DFT results

Crystal	Space group	Case	Method	Remark	Result	experiment
triclinic Rb2Bi2O5	P1	-	AM05	doubtful: a reported test of magnetic order or of stability may not show what is said of it	mean atomic volume 21.6 Å³/atom	-
orthorhombic Pd3Se2	Cmcm	-	SOGGA	-	density of states within about 0.2 eV of the Fermi energy 0.639 states/eV per atom	-
monoclinic Sc2Ga3AlN6	C2/m	P_{N} defect (next to 2 Al, 1 Ga and 3 Sc), 1 out of 18	DFT (PBEsol)	doubtful: the cell isn't fully relaxed	substitutional energy 3.82 eV	-
orthorhombic SrLaNSe	Pca2_1	-	AM05	-	calculated energy gap 1.53 eV	-
cubic ScZrIrAg	F-43m	neutral Sc_{Ag} defect, cell size N_atoms = 32	HSEsol	-	density of states within about 0.4 eV of the Fermi energy 0.618 states/eV per atom	-
tetragonal Ca2ZnGa4Al3	P-4m2	-	vdW-DF-cx	-	density of states within about 0.4 eV of the Fermi energy 0.236 states/eV per atom	-
orthorhombic Zn2HgS3	Cmc2_1	-	DFT-LDA	-	electron effective mass 0.10 m0	-
tetragonal TaMnPt2	I4/mmm	Nb_{Ta} defect, 1 out of 9	HSE06 hybrid DFT	-	density of states within about 0.4 eV of the Fermi energy 0.412 states/eV per atom; spin polarisation in the vicinity of the Fermi level -41.86 %; net spin magnetization integrated over the cell 29.61 μB; maximum site-projected spin moment 3.939 μB	-
Ti2MoS6	-	freestanding sheet	GFN1-xTB (tight binding)	doubtful: the average over energy may be far from the value at the Fermi level itself, and can even change the other way	density of states within about 0.4 eV of the Fermi energy 0.889 states/eV per atom	-
monoclinic Ta3SiGe5	C2	-	DFT (PBEsol)	-	vL (polycrystal) 5.489 km s⁻¹; transverse acoustic velocity vT in polycrystalline form 3.320 km s⁻¹; Debye temperature (elastic) 437.7 K	-
trigonal CsYCdBr6	P312	-	vdW-DF-cx	doubtful	hole conductivity effective mass (directional harmonic mean) 4.772 m0	-
tetragonal BaPtN	P4_2/mmc	Pb_{Pt} defect, 1 out of 8	DFT (PBEsol)	-	density of states within about 0.4 eV of the Fermi energy 0.408 states/eV per atom	-
1T-NbSe2	-	Ni_{Nb} defect, 11.1% Ni doping	r²SCAN+rVV10	-	density of states within about 0.4 eV of the Fermi energy 0.503 states/eV per atom	-
hexagonal ScPdSi	P-6m2	-	DFT (PBEsol)	-	formation energy per atom -1.00 eV atom⁻¹	-
orthorhombic Sc8BiSbSe6	Cmmm	-	DFT (PBEsol)	-	crystallographic density Dx 5.706 g/cm³; average distance from each atom to its closest neighbor 2.712 Å; a-axis length 7.844 Å; b 11.04 Å; lattice constant c 7.827 Å; mean Sb–neighbor distance (6 nearest neighbors) 2.773 Å	-
hexagonal Cu3Al	P6_3/mmc	-	HSE06 hybrid DFT	doubtful: it includes the strain energy of another functional's geometry	formation energy per atom -0.19 eV atom⁻¹	Cu3Al (phase not stated): formation enthalpy = -16.8 kcal/mol (298 K)
(101)-oriented tetragonal AgCuGa4 surface	P4/mmm	6.8-Å-thick slab	MACE-MPA-0 (machine-learned potential)	doubtful: the cells may differ in a second way, such as a distortion that only some of them made, so their differences needn't come from the stated change	surface energy σ 0.58 J/m2	-
monoclinic CuZrBr6	C2	neutral V_{Zr} defect, cell size N_atoms = 32	DFT-LDA	doubtful: the moment doesn't fit the electron count, so bands are partly filled on this k-mesh	calculated max. energy gap near EF 0.890 eV; calculated gap between the highest occupied and lowest unoccupied levels 0.000 eV	-
Ge4Si27As	Cm	-	vdW-DF2	-	calculated max. energy gap near EF 0.527 eV; calculated gap between the highest occupied and lowest unoccupied levels 0.000 eV	-
orthorhombic Li3TaNb2Co3Al3	Imm2	-	r2SCAN meta-GGA	-	shear modulus (VRH average) 105.5 GPa; Hill-averaged Young's modulus 258.9 GPa; mixing enthalpy with respect to F-43m LiTaCoAl and F-43m LiNbCoAl -0.284 meV/atom; ν (Hill average) 0.227; vL (polycrystal) 6.574 km s⁻¹; transverse acoustic velocity vT in polycrystalline form 3.907 km s⁻¹	-
(001)-oriented orthorhombic HfCrP surface	Pnma	11.2-Å-thick slab	vdW-DF-cx	-	density of states within about 0.2 eV of the Fermi energy 0.756 states/eV per atom; spin polarisation in the vicinity of the Fermi level 19.15 %; maximum site-projected spin moment 0.565 μB	-
(001)-oriented orthorhombic Ti6Ru5Ir surface	Immm	12.9-Å-thick slab	DFT (PBEsol)	-	WF 4.56 eV	-
tetragonal Pt3Ag	I4/mmm	Pb_{Ag} defect, 20% Pb doping	r2SCAN meta-GGA	-	density of states within about 0.4 eV of the Fermi energy 1.024 states/eV per atom	-
cubic Sc4C3	I-43d	As_{C} defect, 1 out of 12	DFT-LDA	-	calculated max. energy gap near EF 0.233 eV; calculated gap between the highest occupied and lowest unoccupied levels 0.000 eV	-